DFT results

Compound; System; Method; Remark; Binding energy (positive if bound) relative to interstitial H 4.7 Å into the amorphous InGaZnO4, Fermi level at the CBM of amorphous InGaZnO4 [eV]
substitutional N on an O site with added H near the amorphous Al2O3/amorphous InGaZnO4 interface; distance from interface 1 into the amorphous InGaZnO4: 6.5 Å; r2SCAN; "one site in one model; the passivant doesn't stay bonded at the defect; includes a wider rearrangement of the stack; not checked against measurements"; -0.05